Simulation summary

CsHgBrICl (space group P2_1/m, monoclinic) by PBEsol → hole eff. mass (directional harmonic avg.) 1.173 m_0, Hill-averaged shear modulus GH 2.42 GPa, polycrystalline Young's modulus (Hill) 6.39 GPa, maximum zone-centre vibrational frequency of the computational cell 233.5 cm⁻¹, Poisson's ratio (Hill) 0.319, longitudinal wave speed cL in a polycrystal 1.415 km/s
Hf2Pt2GaBi (space group I-42d, tetragonal) by r²SCAN → hole eff. mass (directional harmonic avg.) 0.342 m_0
Pb2Cl5F (space group I4mm, tetragonal) by GLLB-SC → hole eff. mass (directional harmonic avg.) 1.031 m_0
CdZn2Se2Te (space group P3m1, trigonal) by rev-vdW-DF2 → hole eff. mass (directional harmonic avg.) 0.158 m_0
Ba2CaGa2P4 (space group C2/m, monoclinic) by r²SCAN (remark: doubtful) → hole eff. mass (directional harmonic avg.) 0.373 m_0
Cu2HfSSe2 (space group C2/m) by PBEsol → hole eff. mass (directional harmonic avg.) 0.404 m_0, Hill-averaged shear modulus GH 25.37 GPa, polycrystalline Young's modulus (Hill) 66.50 GPa, Poisson's ratio (Hill) 0.310, longitudinal wave speed cL in a polycrystal 3.619 km/s
Ba3Hf2O7 (space group I4/mmm, tetragonal) by r²SCAN (remark: doubtful) → hole eff. mass (directional harmonic avg.) 1.457 m_0
Al4Se3S3 (space group Cm, monoclinic) by r²SCAN+D3(BJ) → hole eff. mass (directional harmonic avg.) 0.838 m_0, Hill-averaged shear modulus GH 22.85 GPa, polycrystalline Young's modulus (Hill) 57.83 GPa, ΔE_mix vs. Cmc21 Al2S3 and Cmc21 Al2Se3 13.85 meV atom⁻¹, Poisson's ratio (Hill) 0.266
HgMg3Te4 (space group Pmm2, orthorhombic) by WC → hole eff. mass (directional harmonic avg.) 0.567 m_0
Sr2Sb2O2Te3 (space group C2/m, monoclinic) by r²SCAN → hole eff. mass (directional harmonic avg.) 0.273 m_0
CdZn4SeTe4 (space group Imm2, orthorhombic) by rev-vdW-DF2 → hole eff. mass (directional harmonic avg.) 0.176 m_0
In8Te2Se3S3 (space group Cm) by r²SCAN+D3(BJ)-ATM → hole eff. mass (directional harmonic avg.) 0.276 m_0